Computed values

When BeSiY (#187) is calculated with r²SCAN, the modulus of rigidity is 90 GPa and the E-modulus is 206 GPa.
We ran r²SCAN+U on Ba3WO6 (I41/a) (temperature: 200) and found that its κph ∥ c (200 K, BTE, r2SCAN with Hubbard U) is 0.86 W/m·K.
We ran HSE06 on Be2MgS3 (#36) (temperature: 300) and found that its κL,c (300 K, BTE, HSE06) is 26.38 W/m·K.
We ran r²SCAN on P6SiTm8 (#225) and found that its modulus of rigidity is 60 GPa and its E-modulus is 145 GPa.
We ran r²SCAN on ClInS4Sb2 (#12) and found that its clamped-ion dielectric permittivity ε(∞) is 9.26.
When Au3CuSi2Te8Zn2 (#81) (temperature: 300) is calculated with r²SCAN, the lattice thermal conductivity along the c axis at 300 K (BTE, r2SCAN) is 0.32 W/m·K.
When the (201) face of AsRhSe (#198) is calculated with r²SCAN+D4, the surface energy σ is 1.63 J/m^2.
We ran r²SCAN on NaCaLuZn3O6 (P212121) and found that its modulus of rigidity is 62 GPa and its E-modulus is 159 GPa.
We ran r²SCAN+rVV10 on the (100) face of ordered Mg0.5Hg0.125Cd0.25Zn0.125Sb2 (#1) and found that its surface energy σ is 0.54 J/m^2.
When the (10-2) face of AlC4N14NaOSi6 (#4) is calculated with r²SCAN, the surface energy σ is 1.18 J/m^2.
We ran r²SCAN on AlO6V2Zr (#146) and found that its ΔEf is -3.01 eV per atom.
When La7Te8 (#225) (wavelength: 633, thickness: 10) is calculated with r²SCAN+rVV10, from the optical spectrum, the ħω_p (Drude) is 3.25 eV.
We ran r²SCAN on ordered Mg0.25Hg0.25Cd0.5S (#121) and found that its modulus of rigidity is 17 GPa and its E-modulus is 47 GPa.
We ran HSE06 on Ga2O7Pd2 (#12) (temperature: 300) and found that its maximum directional lattice thermal conductivity κ_lat at T = 300 K (BTE with HSE06 force constants) is 43.16 W/m·K, its isotropic average of κl at 300 K in the absence of isotopic disorder (HSE06 Boltzmann transport calculation) is 21.77 W/m·K, its four-phonon scattering rate normalized to the total rate for heat-carrying phonons at 300 K (BTE at the HSE06 level) is 5.3 %, its Λ at κ_cum/κL = 0.5 (HSE06 phonon BTE, 300 K) is 73.5 nm, its κ_lat (a axis, 300 K, HSE06 BTE) is 4.55 W/m·K and its lattice thermal conductivity along the b axis at 300 K from the Boltzmann transport equation with HSE06 is 43.16 W/m·K.
We ran HSE06 on LuPtH (P63/mmc) (remark: without spin-orbit coupling) and found that its computed electronic band gap is 0.07 eV.
When the (110) surface of BaGa2Al2 (I4/mmm) is calculated with r²SCAN, the E_vac − EF is 3.45 eV.
When AuCaMg5 (#63) (spin-orbit: if heavy) is calculated with the bands' velocities (r²SCAN, with PBEsol's spin-orbit correction), the ħω_p (r²SCAN) is 4.80 eV.
We ran derived from AMSET without the carriers' screening of phonons (r²SCAN's bands fitted to HSE06's, with spin-orbit coupling), and from the phonons' Boltzmann equation (r²SCAN) on silicon ditelluride (#122) (temperature: 300) and found that its figure of merit zT at 900 K and optimal electron doping, with κl scaled from its 300 K value is 0.95.
We ran r²SCAN on B2HoRh3 (#191) and found that its resistivity ρ at 300 K is 33.9 μΩ cm.
When S4Sc3 (#65) is calculated with anisotropic Eliashberg theory in r²SCAN, the anisotropic Migdal–Eliashberg critical temperature Tc calculated with r²SCAN is 0.2 K.
We ran r²SCAN+rVV10 on Cl2HHo (#194) and found that its incompressibility is 33 GPa.
When B3Ti2V (#63) is calculated with r²SCAN, the atomic volume is 10.0 Å³ per atom.
We ran r²SCAN on La4O27Ti2W7 (#150) and found that its ΔEf is -2.82 eV per atom.
We ran r²SCAN on Mg2O12Zr5 (#1) and found that its ΔEf is -3.56 eV per atom.
We ran r²SCAN on the (118) surface of Mg5ZnSn6Sb12 (I-4) (remark: may be polar) and found that its surface energy σ is 0.56 J/m^2.
When Ag2InAlO4 (P-3m1) is calculated with derived from AMSET without the carriers' screening of phonons (r²SCAN's bands fitted to HSE06's, with spin-orbit coupling), and from the phonons' Boltzmann equation (r²SCAN), the maximum p-type thermoelectric figure of merit at 600 K (κL scaled from 300 K) is 0.14.
We ran the Bethe-Salpeter equation for an X-ray absorption spectrum (on r²SCAN's bands) on tantalum oxytribromide (#12) and found that its BSE absorption cross-section at the first O K-edge peak is 3.16 Mb.
We ran r²SCAN+rVV10 on PtSbSe (P213) and found that its total magnetic moment per atom is 0.00 μB/atom.
When AlCaCu2 (#194) is calculated with r²SCAN, the atomic volume is 19.1 Å³ per atom.
When bismuth pyrotitanate (#122) is calculated with r²SCAN+rVV10, the atomic volume is 12.7 Å³ per atom.
We ran r²SCAN on Sc2PdB3C3Bi (R3) and found that its ΔEf is -0.46 eV per atom.
We ran r²SCAN on BiGaO3 (#26) and found that its mass density is 8.44 g/cm^3 and its cohesive energy Ec is 4.39 eV per atom.